DFT results

Within ωB97M(2)//PBE0-D3(BJ), the gas-phase reaction PCl5 → PCl4 + Cl is found to have a bond dissociation enthalpy at 298 K of 234.8 kJ/mol.
the gas-phase reaction Si(NHMe)(NMe2)3 → Si(NMe2)3 + NHMe was studied in ωB97M-V//PBE0-D3(BJ) (remark: not checked against measurements), where its bond dissociation enthalpy at 298 K equals 445.4 kJ/mol, its reaction free energy at 298 K and 1 bar equals 386 kJ/mol, its reaction free energy at 500 K and 1 bar equals 345 kJ/mol and its reaction free energy at 700 K and 1 bar equals 305 kJ/mol.
the gas-phase reaction ZrCl3(NMe2) → ZrCl3 + NMe2 was studied in r2SCAN-D4//PBE0-D3(BJ) (remark: not checked against measurements), where its bond dissociation enthalpy at 298 K equals 359.5 kJ/mol.
the gas-phase reaction SnHBr3 → SnHBr2 + Br was studied in r2SCAN-D4//PBE0-D3(BJ), where its bond dissociation enthalpy at 298 K equals 300.7 kJ/mol.
the gas-phase reaction SbCl3(OMe2) → SbCl3 + Me2O was studied in ωB97M-V//PBE0-D3(BJ) (remark: not checked against measurements; a ligand is only loosely held), where its bond dissociation enthalpy at 298 K equals 37.0 kJ/mol, its reaction free energy at 298 K and 1 bar equals -4 kJ/mol, its reaction free energy at 500 K and 1 bar equals -35 kJ/mol and its reaction free energy at 700 K and 1 bar equals -65 kJ/mol.
Within PBE0-D3(BJ), the gas-phase reaction ReCl(CO)5 → ReCl(CO)4 + CO (remark: not checked against measurements) is found to have a bond dissociation enthalpy at 298 K of 128.9 kJ/mol and a reaction entropy at a temperature of 298 K and a pressure of 1 bar of 159 J/(mol K).
Within r2SCAN-D4//PBE0-D3(BJ), the gas-phase reaction Rh(C5Me5)(chd) → Rh(C5Me5) + chd (chd: 1,3-cyclohexadiene) (remark: not checked against measurements) is found to have a bond dissociation enthalpy at 298 K of 359.2 kJ/mol.
the gas-phase reaction AlH2Et → AlH2 + Et was studied in CCSD(T)//PBE0-D3(BJ) (remark: not checked against measurements), where its bond dissociation enthalpy at 298 K equals 318.7 kJ/mol.